First-principles data

ScRuGa intermetallic [Imma] was studied in HSE06, where its formation energy equals -0.68 eV per atom. Within r2SCAN, yttrium platinum germanide (YPtGe<sub>2</sub>) [Cmcm] is found to have a volume of 19.6 Å³ per atom.